DFT results

r2SCAN+SOC predicts that HfSr2Se4 (I4/mmm) has a theoretical E_gap of 0.55 eV. r2SCAN0 predicts that ordered Mg0.2Cd0.8S0.4Se0.6 (Imm2) (under biaxial strain of +3% in the (001) plane, other dimensions fixed) (remark: doubtful: the k-mesh, or the interpolation on it, may be too coarse) has a theoretical E_gap of 2.71 eV. r2SCAN+SOC predicts that Zn4AgAu3 (R-3m) (under an applied pressure of 10 GPa) has a theoretical E_gap of 0.00 eV. OFR2 predicts that Rb2O (dirubidium oxide) (P4_2/mnm) has a theoretical E_gap of 0.19 eV. HSE06 predicts that AuCuAg2Cs4Te4 (Imm2) has a theoretical E_gap of 0.90 eV. HSE06 predicts that Au3Ta (P-6m2) has a theoretical E_gap of 0.00 eV. HSE06 gives Cd3SSe2 (Cmc2_1) a theoretical E_gap of 1.85 eV. mBJ predicts that Hg3STe2 (C2) has a theoretical E_gap of 1.40 eV.